(112̄0)-oriented Na₆AsBi surface [P6̄m2], thickness t = 13.1 Å / HSE / calculated E_g (direct) 0.377 eV
KNa₂P, (110)-cut slab, ca. 8 Å thick, in the ordered crystal's own setting / GGA-PBEsol (remark: doubtful: the gap is so narrow that the bands may be crossed or inverted) / calculated E_g (direct) 0.124 eV
(0 1 0)-oriented RbSr₂TaO₅ surface [Immm], thickness t = 6.2 Å / HSE03+SOC / calculated E_g (direct) 3.104 eV
Hf2SnS4Se2 [Cm], sheet, 2 layers / LDA / calculated E_g (direct) 1.144 eV
TlCdBr₃ [Pnma] / HSE / calculated E_g (direct) 3.858 eV
(0 1 0)-oriented ZnO surface [Pbca], thickness t = 9.6 Å / r²SCAN / calculated E_g (direct) 1.682 eV [lab value: bulk ZnO (P63mc): band gap 3.3 eV (298 K)]
Al3PAsSb [C2221], (110) surface, 11.0 Å film / HSE / calculated E_g (direct) 1.067 eV
(1 0 0)-oriented Rb₂CuAuCl₆ surface [I4/mmm], thickness t = 10.5 Å / HSE / calculated E_g (direct) 1.567 eV
(101̄0)-oriented Ba₂MgF₆ surface [P3̄m1], thickness t = 9.9 Å / HSE / calculated E_g (direct) 6.813 eV
CsK2Cl3 [Immm], (010) surface, 9.8 Å film / r²SCAN / calculated E_g (direct) 5.551 eV
AgAs₂ [P2₁/c] / r2SCAN+D3(BJ) / calculated E_g (direct) 0.780 eV
(0 1 0)-oriented InAl₂AsSb₂ surface [Imm2], thickness t = 12.9 Å / HISS+SOC / calculated E_g (direct) 1.927 eV